First-principles data

HSE06 on r2SCAN+rVV10 geometries run on isolated slab of 6 cation layers cleaved from bulk Fm-3m fluorite CeO₂ parallel to (100), 1 added O (peroxo) per side per 29 Å² cell (remark: this method missed its lab check; the k-mesh can miss a band edge) finished: ionisation energy (from the bulk band edge, mean of both faces) = 8.72 eV
one-shot HSE06 on r2SCAN+rVV10 orbitals and geometries run on slab model of the monoclinic ZrO₂ (1̄11) surface (P21/c, free-standing, 6 cation layers), 2x1 cell, bare film, Si-doped at 1 Zr sites, cell area 89 Å², dopants in the 2nd cation layer (remark: not checked against measurements; the k-mesh can miss a band edge) finished: ionisation energy (face near the dopants) = 7.54 eV, ionisation energy (far face) = 7.60 eV, electron affinity (face near the dopants) = 2.45 eV, electron affinity (far face) = 2.51 eV, computed band gap (counting any surface states) = 5.09 eV
r2SCAN+rVV10 run on isolated slab of 6 cation layers cleaved from bulk Fm-3m fluorite CeO₂ parallel to (111), (1×2) slab cell, clean, 2 La-for-Ce substitution and 1 V_O per 102 Å² surface unit cell, dopants at the slab centre (remark: not checked against measurements; the k-mesh can miss a band edge) finished: ionisation energy (face with the higher vacuum level) = 6.62 eV, ionisation energy (face with the lower vacuum level) = 6.50 eV, electron affinity (face with the higher vacuum level) = 4.58 eV, electron affinity (face with the lower vacuum level) = 4.46 eV, computed band gap (counting any surface states) = 2.04 eV
r2SCAN+rVV10 run on a free-standing (001) film of 4 cation layers cut from polar orthorhombic (Pca21) Hf0.5Zr0.5O2, polar axis c, Hf and Zr in alternate planes, with 2 H2O taken up on each face per 26 Å² cell (remark: not checked against measurements; it may have no barrier to the lower form; sensitive to the arrangement of H; only metastable; the k-mesh can miss a band edge) finished: ionisation energy (polarization's positive face) = 4.57 eV, ionisation energy (polarization's negative face) = 5.13 eV, electron affinity (polarization's positive face) = 0.81 eV, electron affinity (polarization's negative face) = 1.37 eV, computed band gap (counting any surface states) = 3.76 eV
one-shot HSE06 on r2SCAN+rVV10 orbitals and geometries run on slab model of the orthorhombic Pca21 HfO₂ (111) surface (free-standing, 6 cation layers), polar axis c, with 1 × (OH⁻ added on the positive face and H⁺ added on the negative face), doped with 1 Al for Hf and 1 interstitial H per 45 Å² cell, dopants in the outermost cation layer at the polarization's negative face (remark: not checked against measurements; includes a lasting rearrangement of the host; sensitive to the arrangement of H; the k-mesh can miss a band edge) finished: ionisation energy (polarization's positive face) = 7.28 eV, ionisation energy (polarization's negative face) = 7.48 eV, electron affinity (polarization's positive face) = 1.71 eV, electron affinity (polarization's negative face) = 1.91 eV, computed band gap (counting any surface states) = 5.57 eV
one-shot HSE06 on r2SCAN+rVV10 orbitals and geometries run on slab model of the monoclinic ZrO₂ (111) surface (P21/c, free-standing, 6 cation layers), bare slab, 1 Sr_Zr + 1 V_O per 49 Å² cell, Sr in the 2nd cation layer (remark: not checked against measurements; includes a lasting rearrangement of the host; the k-mesh can miss a band edge) finished: ionisation energy (face near the dopants) = 7.33 eV, ionisation energy (far face) = 7.85 eV, electron affinity (face near the dopants) = 2.08 eV, electron affinity (far face) = 2.60 eV, computed band gap (counting any surface states) = 5.25 eV
r2SCAN+rVV10 run on slab model of the monoclinic ZrO₂ (001) surface (P21/c, free-standing, 6 cation layers), (2×1) surface supercell, unpassivated, 1 Be_Zr + 1 V_O per 54 Å², dopants in the top cation layer (remark: not checked against measurements; the k-mesh can miss a band edge) finished: ionisation energy (face near the dopants) = 7.74 eV, ionisation energy (far face) = 8.03 eV, electron affinity (face near the dopants) = 3.53 eV, electron affinity (far face) = 3.82 eV, computed band gap (counting any surface states) = 4.21 eV
r2SCAN+rVV10 run on unsupported 5-cation-layer ZrO₂ (211) slab cleaved from the antipolar Pbca phase, indices for (a, b, c) = (10.1, 5.3, 5.1) Å, substitutional NH on O sites, 4 per 91 Å² on each side (remark: the same calculation in HSE06 missed its lab check; sensitive to the arrangement of H; the k-mesh can miss a band edge) finished: ionisation energy (from the bulk band edge, mean of both faces) = 6.55 eV